zinc-blende gallium arsenide [F-43m, cubic], point defect Na<sub>Ga</sub>, 1 out of 16 by PBEsol => substitutional energy 2.26 eV
ordered InTe<sub>0.5</sub>Se<sub>0.25</sub>S<sub>0.25</sub> [R3m, rhombohedral], point defect Cl<sub>Te</sub> (site 2 of 2), 1 out of 8 by PBEsol+D3 (remark: doubtful: it includes the strain energy of another functional's geometry) => substitutional energy -0.31 eV
HfP<sub>2</sub>Sr [R3m, rhombohedral], point defect Te<sub>P</sub> (6-fold site), 1 out of 14 by OFR2 (remark: doubtful: it includes the strain energy of another functional's geometry) => substitutional energy 0.30 eV
CaScZn<sub>4</sub> [F-43m, cubic], point defect Al<sub>Zn</sub>, 1 out of 16 by SevenNet-l3i5 (machine-learned potential) => substitutional energy -0.36 eV